{"compound": "NbVS5", "space_group": "P21/m", "system": "sheet, number of layers: 1", "method": "PBEsol+DMFT", "maximum long-time d-shell magnetic moment in the paramagnetic phase [Bohr magnetons]": 0.642, "maximum equal-time d-shell moment [Bohr magnetons]": 1.877, "quasiparticle mass enhancement": 1.647}